Calculated properties

| Formula | Symmetry | System | Functional | Calculated band gap [eV] | lab value |
|---|---|---|---|---|---|
| Mg2HgTe3 | Fdd2 | - | HSE06 | 1.99 | - |
| RbK3PbGe3 | P-43n | - | HSE06 | 1.43 | - |
| inverse spinel magnesium orthostannate | Imma | - | HSE06 | 4.48 | - |
| NiHfSi2O7 | C2 | - | r2SCAN+U | 4.30 | - |
| CuMg2AlTe4 | I-42m | - | HSE06 | 2.54 | - |
| ZnGaAlGeN4 | Pc | - | HSE06 | 3.87 | - |
| HgAs2 | P-3m1 | - | HSE06+D3 | 0.00 | - |
| Cs2GaP | Fmmm | - | HSE06 | 0.00 | - |
| SrTa2Si4O14 | Cm | - | HSE06 | 5.46 | - |
| LiZrNiIn | F-43m | - | HSE06 | 0.84 | - |
| CuPN2 | I-42d | - | HSE06 | 3.29 | - |
| LaAgSe2 | P-421m | - | HSE06 | 1.90 | - |
| Pb2Y3SbTe8 | C2/m | - | r2SCAN+rVV10 | 1.49 | - |
| vanadium(V) oxide | Pmmn | - | GW (G0W0@r2SCAN) | 3.95 | band gap 2.34 eV |
| ThVN3 | C2/c | - | HSE06 | 2.82 | - |
| GaSiSe | P-3m1 | - | HSE06 | 1.66 | - |
| MgAlAsSe | Pmn21 | - | DD-r2SCANH with spin-orbit coupling | 3.17 | - |
| PaFeBi | F-43m | - | r2SCAN | 0.17 | - |
| GeTe2O8 | C2/m | - | HSE06 | 2.52 | - |
| Ba4Al4SnSi3 | P-6m2 | - | r2SCAN+rVV10 | 0.00 | - |
| Zn3Be11S13 | P1 | - | HSE06 | 2.44 | - |
| CsRbZnSiTe4 | C2/c | no spin | HSE06 | 2.10 | - |
| Ge2Br | P-3m1 | - | HSE06 | 0.72 | - |
| La3Y9Sc7Ga9Al3SbO48 | R3 | - | r2SCAN | 2.22 | - |